clean (111) surface of iridium, surface Ir atom (bonded to 9 Ir, and to C of the adsorbate; 0.2 Å above the adsorbate-free surface's top heavy atom) beside intact adsorbed COS, surface coverage 0.98 nm⁻² / r2SCAN+rVV10 (remark: at best metastable, as a reacted form is lower) / smallest bonded Ir–Ir distance 2.74 Å / upper end of the Ir–Ir bond-length range 2.87 Å / d(Ir–C_ads) 1.98 Å